Computed values

compound; space group; case; functional; remark; result
clean Pt(111) surface; -; one impact of a neutral 6.8 eV Xe atom, projectile launched 30° from the normal, aimed to miss one top-layer platinum atom by 0.92 Å and another by 1.86 Å, 0 K substrate, depths taken from the highest host atom, negative above it; r2SCAN molecular dynamics; one trajectory, not a mean; "depth of the projectile (at 1.3 fs) -4.36 Å; depth of the projectile (at 24.1 fs) -3.74 Å; depth of the projectile (at 44.5 fs) -3.17 Å; depth of the projectile (at 65.2 fs) -2.61 Å; depth of the projectile (at 86.9 fs) -2.07 Å; depth of the projectile (at 113.9 fs) -1.66 Å"
AlN:La (8.33 cat%), layered hexagonal structure with the layers fixed flat; -; epitaxial constraint: wurtzite-phase (0001), biaxial strain +1%, single quasirandom configuration, Al44La4N48; r²SCAN; not checked against measurements; "lattice constant a 3.216 Å; lattice constant c 4.676 Å"
the aqueous equilibrium [Ru(H2O)6]²⁺ + SO4²⁻ ⇌ [Ru(SO4)(H2O)5] + H2O; -; ligand, in any protonation state: sulfate; PBE0-D3(BJ)/SMD//B3LYP-D4 with no outer waters; "the same calculation in ωB97M-V/SMD missed its lab check; the method's mean absolute error on like measurements is 8.8 log units; a structure keeps a stray imaginary mode"; log10 of the binding constant at 25 °C 12.6
amorphous InGaO_x (In/Ga = 1/1); -; "O atom (bonded to 3 In and 1 Ga; to 2 In and 1 Ga without the defect; 3.36 Å from the defect) at an O vacancy holding two H (charge +2; as one H on metal and a hydroxyl; the missing O was bonded to 2 In and 1 Ga; nearest metals Ga at 1.9 Å, In at 2.3 Å, In at 2.3 Å, Ga at 3.6 Å and In at 3.7 Å)"; r²SCAN; "not checked against measurements; a learned potential made the glass; without the cell's charged background, about 0.2 eV higher per unit of positive charge; with the core hole its sign may differ"; "initial-state O 1s binding-energy shift (relative to its element's mean in the defect-free film) 0.10 eV; initial-state O 1s binding-energy shift (relative to the same atom without the defect) 0.40 eV"
gaseous RhMe(CO)4⁺; -; doublet, cation of: tetracarbonyl(methyl)rhodium; ωB97X-D3(BJ); -; zero-point energy 1.887 eV
TaN; P-6m2; Ag migration by the vacancy mechanism, on Ta's site, paired with a vacancy of Ta; HSE06 on r2SCAN geometries; "not checked against measurements; a hybrid on so coarse a k-mesh is unreliable in a metal; activation energies built on it missed their lab check"; migration barrier (within the (001) plane) 3.49 eV
trifluoroacetylacetone (enol) adsorbed on TiN(111), with a full layer of NH in the places of the next N; -; 1.08 intact molecules per nm²; r2SCAN+rVV10; an idealized termination; shortest nonbonded distance from adsorbate O to surface H 2.34 Å
gas-phase dissociative electron attachment e⁻ + SnCl3(NMe2) → SnCl3⁻ + NMe2; -; -; r2SCAN-D4//ωB97X-D3(BJ); not checked against measurements; thermochemical threshold energy at 0 K -1.80 eV
amorphous indium gallium zinc oxide with an atomic ratio of In:Ga:Zn = 2:1:2; -; Ga atom (bonded to 4 O at 1.83 to 1.92 Å), defect-free, melt-quenched sample 4; r²SCAN; "such values missed their lab check; a learned potential made the glass"; "quadrupole coupling C_Q of ⁷¹Ga 12.4 MHz; field-gradient asymmetry η 0.78"
Si-doped tetragonal ZrO2 (P42/nmc) with 6.25% of the cation sites substituted; -; lattice-matched to the polar phase's (001) plane under -1% biaxial strain, own minimum-energy orientation, cation disorder from a single Zr30Si2O64 SQS; HSE06 on r2SCAN+rVV10 geometries; "the same calculation in r2SCAN+rVV10 missed its lab check; the tetragonal cell is distorted, and is tetragonal only on average"; energy relative to the polar Pca21 film -37.8 meV per formula unit
NH2- and NH-covered beta-phase Si3N4(0001) (6.0 and 6.0 per nm², respectively); -; "surface N atom (bonded to H and Si, and to Hf of the adsorbate; accepting an H bond from N, donating an H bond to N; 0.1 Å above the adsorbate-free surface's top heavy atom) beside the adsorbed product of the step N-H* + Hf(MeCp)2Me(OMe) → N-Hf(MeCp)2(OMe)* + CH4, coverage = 0.67/nm2"; r2SCAN ΔSCF on r2SCAN+rVV10 geometries; "its lab check passed, but had no case like this; the product may have lower forms"; "core-level N 1s binding energy (from the vacuum level of the adsorbate-free surface, calibrated to one measured line) 400.36 eV; core-level N 1s binding-energy shift (relative to the substrate's own line) -0.06 eV; initial-state part of the N 1s shift (relative to the substrate's own line) 0.01 eV; final-state (screening) part of the N 1s shift (relative to the substrate's own line) -0.07 eV"
interstitial Co inside the layer in free-standing monolayer 1T-SnS2; -; -; rev-vdW-DF2; "the same atoms are lower as another defect; a charge between them is left out, and may be lower; such values missed their lab check"; "transition level above valence band (+2/0) 0.24 eV; transition level below conduction band (+2/0) 1.25 eV; transition level relative to the vacuum level (+2/0) -6.71 eV"
Al(N(CH3)2)3* + CuI* → Al(N(CH3)2)3I* + Cu* on the Al-terminated θ-CuAl2(001) surface; -; -; optB88-vdW//rev-vdW-DF2; "the same calculation in rev-vdW-DF2 missed its lab check; the saddle is only one stage's, and another may be higher; DFT didn't follow the whole path"; activation barrier from the separately adsorbed reactants 1.24 eV
pair of neutral Sr and Hf atoms in vacuum; -; in the lowest electronic state located; scalar-relativistic r2SCAN; -; "energy of the next electron configuration found above the lowest (0.45 Å apart) 0.69 eV; energy of the next electron configuration found above the lowest (0.5 Å apart) 0.90 eV; energy of the next electron configuration found above the lowest (0.6 Å apart) 0.91 eV; energy of the next electron configuration found above the lowest (0.7 Å apart) 0.86 eV; energy of the next electron configuration found above the lowest (0.8 Å apart) 0.81 eV; energy of the next electron configuration found above the lowest (0.9 Å apart) 0.72 eV"
gas-phase reaction Al(NHMe)3 → AlH(NHMe)2 + HN=CH2; -; -; ωB97M-V//PBE0-D3(BJ); not checked against measurements; "activation enthalpy at 298 K (one step) 189.5 kJ/mol; Gibbs energy of activation at 298 K and 1 bar (one step) 191 kJ/mol; Gibbs energy of activation at 500 K and 1 bar (one step) 192 kJ/mol; Gibbs energy of activation at 700 K and 1 bar (one step) 194 kJ/mol"
reduced-density amorphous InGaZnO4 (ρ = 4.75 g cm⁻³); -; "Ga atom (bonded to 4 O; 2.64 Å from the defect) at interstitial H (charge +1; as a hydroxyl; nearest metals Zn at 2.4 Å, Ga at 2.5 Å, Ga at 2.6 Å, In at 2.8 Å and In at 3.0 Å)"; LAK on r2SCAN geometries; "such values missed their lab check; a learned potential made the glass; includes a lasting rearrangement of the glass"; quadrupole coupling C_Q of ⁷¹Ga -16.7 MHz